* (101)-oriented α-cristobalite SiO2 with a single-silanol surface concentration of 4.9 × 10¹⁴ cm⁻², C atom (in C13H17O4Zr; bonded to H, 2 C and Zr; C-C 1.41 to 1.42 Å, C-Zr 2.52 Å; one of 4 alike) of the adsorbed product of the step O-Zr(MeCp)2(OMe)* + O3 → O-Zr(MeCp)(OMe)(MeCpO3)* (earlier: Zr(MeCp)2Me(OMe) binds at O-H and loses Me as CH4), adsorbate coverage of 0.61 per nm²: HSE06 ΔSCF on r2SCAN+rVV10 geometries (remark: its lab check passed, but had no case like this; the product may have lower forms) C 1s core-level binding energy (CLBE, from the surface's pre-adsorption vacuum level, aligned to one measured peak) 290.70 eV